orthorhombic RhBiTe (Pmn2₁) by r2SCAN → states at the Fermi level 0.22 per eV per atom